First-principles data

| Formula | Symmetry | System | Functional | First-inflection energy of the nitrogen K absorption edge with a full 1s core hole [eV] | N K-edge first-peak energy with a full core hole [eV] | Absorption cross-section at the first N K-edge peak with a full core hole [Mb] | Position of the nitrogen K-edge absorption maximum in the full core-hole (FCH) approximation [eV] |
|---|---|---|---|---|---|---|---|
| Cs₂NO₃Br | Imm2 | element: N, hole: whole | r²SCAN, with a whole hole | 404.2 | 404.5 | 6.459 | 404.5 |